A silver-on-silicon substitution in quartz (SiO2) (P3_221, no. 154) (charge 0, spin 1/2, about C2 symmetry, nucleus: Si with 4 O at 1.61 to 1.65 Å, 1.65 Å from the atom with the most spin, mean of 2 alike) was studied in r²SCAN on HSE06 geometries (remark: HSE06, which gave the structure, may spread the hole too far; the isotropic part lacks core polarization), where its Fermi-contact hyperfine coupling a for silicon-29 equals 18.3 MHz and its ²⁹Si anisotropic hyperfine parameter b (with A∥ = a + 2b) equals -1.46 MHz.
A carbon-on-silicon substitution in beta-Si3N4 (P6_3/m, no. 176) (charge -3, spin 1/2, about C1 symmetry, nucleus: Si with 4 N at 1.72 to 1.77 Å, 2.92 Å from the atom with the most spin) was studied in r²SCAN on HSE06 geometries (remark: this charge is never the stable one; the isotropic part lacks core polarization), where its Fermi-contact hyperfine coupling a for silicon-29 equals -26.2 MHz and its ²⁹Si anisotropic hyperfine parameter b (with A∥ = a + 2b) equals -2.47 MHz.
Within HSE, substitutional arsenic adjacent to a fluorine interstitial defect in Si (charge +1, spin 1/2, about Cs symmetry, nucleus: Si with 4 Si at 2.32 to 2.35 Å, 2.32 Å from the atom with the most spin, mean of 2 alike) (remark: this charge is never the stable one; probably depends on the cell's size; the isotropic part lacks core polarization) is found to have a Fermi-contact hyperfine coupling a for silicon-29 of -36.4 MHz and a ²⁹Si anisotropic hyperfine parameter b (with A∥ = a + 2b) of -2.47 MHz.
Within r²SCAN on HSE06 geometries, an oxygen-on-carbon substitution adjacent to a carbon monovacancy in 4H-SiC (4H polytype, charge +1, spin 1/2, on the hexagonal site of C and the quasi-cubic site of C, about Cs symmetry, nucleus: Si with 4 C at 1.88 to 1.90 Å, 3.06 Å from the atom with the most spin, mean of 2 alike) (remark: the isotropic part lacks core polarization) is found to have a Fermi-contact hyperfine coupling a for silicon-29 of -22.0 MHz and a ²⁹Si anisotropic hyperfine parameter b (with A∥ = a + 2b) of -2.53 MHz.